{"compound": "tetragonal titanium zirconium vanadium germanide (Ti2ZrVGe2)", "space_group": "P-4m2", "method": "DFT-LDA", "lowest optical phonon frequency at Γ (imaginary shown as negative) [cm-1]": 107.4}
{"compound": "tetragonal cadmium cobalt phosphide (CdCo2P2)", "space_group": "I4/mmm", "system": "+0.75% (100) biaxial strain", "method": "MACE-MPA-0 (machine-learned potential)", "lowest optical phonon frequency at Γ (imaginary shown as negative) [cm-1]": 108.3}